[r2SCAN with spin-orbit coupling] Tl3TaS4 (I-43m): Rashba coefficient of the conduction edge in r2SCAN = 0.00 eV Å, valley splitting of the valence edge in r2SCAN = 0.000 meV
[r2SCAN with spin-orbit coupling] CaLu2HfO6 (#4): Rashba coefficient of the conduction edge in r2SCAN = 0.14 eV Å, share of the conduction edge's spins on one axis in r2SCAN = 93 %, overall share of the conduction edge's spins on one axis in r2SCAN = 92 %, valley splitting of the valence edge in r2SCAN = 0.000 meV
[r2SCAN with spin-orbit coupling] In2Te3 (#9): Rashba coefficient of the conduction edge in r2SCAN = 0.10 eV Å, share of the conduction edge's spins on one axis in r2SCAN = 85 %, overall share of the conduction edge's spins on one axis in r2SCAN = 79 %, valley splitting of the valence edge in r2SCAN = 0.000 meV
[r2SCAN with spin-orbit coupling] HgAu2S2 (#92): Rashba coefficient of the conduction edge in r2SCAN = 0.26 eV Å, share of the conduction edge's spins on one axis in r2SCAN = 65 %, overall share of the conduction edge's spins on one axis in r2SCAN = 65 %, valley splitting of the valence edge in r2SCAN = 0.000 meV
[r2SCAN with spin-orbit coupling] K2TlBiCl6 (#7): Rashba coefficient of the conduction edge in r2SCAN = 0.17 eV Å, share of the conduction edge's spins on one axis in r2SCAN = 74 %, overall share of the conduction edge's spins on one axis in r2SCAN = 69 %, valley splitting of the valence edge in r2SCAN = 0.000 meV
[r2SCAN with spin-orbit coupling] LiCu2RhCl6 (#5): Rashba coefficient of the conduction edge in r2SCAN = 0.03 eV Å, valley splitting of the valence edge in r2SCAN = 0.000 meV
[r2SCAN with spin-orbit coupling] BiTeCl (#186): Rashba coefficient of the conduction edge in r2SCAN = 1.74 eV Å, share of the conduction edge's spins on one axis in r2SCAN = 50 %, overall share of the conduction edge's spins on one axis in r2SCAN = 50 %, valley splitting of the valence edge in r2SCAN = 0.000 meV
[r2SCAN with spin-orbit coupling] HP-Bi2O3: Rashba coefficient of the conduction edge in r2SCAN = 0.26 eV Å, share of the conduction edge's spins on one axis in r2SCAN = 50 %, overall share of the conduction edge's spins on one axis in r2SCAN = 50 %, valley splitting of the valence edge in r2SCAN = 0.000 meV
[r2SCAN with spin-orbit coupling] Li4ScMgBi3 (#20): Rashba coefficient of the conduction edge in r2SCAN = 0.19 eV Å, share of the conduction edge's spins on one axis in r2SCAN = 64 %, overall share of the conduction edge's spins on one axis in r2SCAN = 64 %, valley splitting of the valence edge in r2SCAN = 0.000 meV
[r2SCAN with spin-orbit coupling] CdPdCl4 (P-421m): Rashba coefficient of the conduction edge in r2SCAN = 0.09 eV Å, valley splitting of the valence edge in r2SCAN = 0.000 meV